| crystal | space group | functional | density ρ [g/cm^3] | formation energy with respect to competing phases [meV/atom] | cohesion energy [eV/atom] | N(EF) [per eV per atom] |
|---|---|---|---|---|---|---|
| Mg1 Pd3 Sc1 | I4mm | r²SCAN | 7.86 | 105 | 4.35 | 0.41 |